DFT results

Ti₇Nb₃Ga₃Sb₃ (titanium niobium gallium antimonide) (P6̄2m), Pb incorporated on the Sb sublattice, 1/6 substitution
functional: PET-OMAD-S (machine-learned potential)
substitution energy: 1.24 eV

pyrochlore Ca₂Nb₂O₇, Ru incorporated on the Ca sublattice, 1/8 substitution
functional: PBEsol
substitution energy: 8.06 eV

Zr₃Zn₃N (zirconium zinc nitride) (Fd3̄m), vanadium incorporated on the Zr sublattice, 1/12 substitution
functional: HSE06
substitution energy: 0.99 eV

Ag₃NO₃Se (R3c), As incorporated on the N sublattice, 1/4 substitution
functional: PET-OMat-S (machine-learned potential)
substitution energy: -1.24 eV